At the rSCAN level, YC2 (space group P6/mmm) (remark: doubtful) shows an average band velocity magnitude at E_F of 6.901 10⁵ m/s. At the GLLB-SC level, zinc blende silver iodide shows a computed lowest direct bandgap of 2.532 eV. Experiment gives it a band gap of 2.8 eV (zincblende). At the DFT-r2SCAN level, La2SSe2 (space group P-6m2) (under biaxial strain of -1.5% in the (10-10) plane) shows a computed lowest direct bandgap of 1.837 eV. According to HSE06@PBE, Ge3Si (space group P-4m2) (uniaxially strained by +1% along [001]) has a computed lowest direct bandgap of 1.036 eV.